Computed values

- Ir (space group Fm-3m), (111) cleavage with Sc replacing Ir atoms at the fracture plane, 3.91 Sc atoms/nm² (1 per 4 primitive surface cells), charge-neutral supercell, cleaved between atomic layers 2.22 Å apart: r²SCAN+rVV10 on r²SCAN geometries (remark: not checked against measurements) rigid ΔW<sub>sep</sub> per Sc atom (doped minus pure crystal) -0.02 eV, ideal cleavage strength (rigid separation, estimated at the opening where the r2SCAN stress peaks) 42.7 GPa, relative change in cohesive strength vs. the pure crystal (estimated at the r2SCAN peak-stress separation) -5.2 %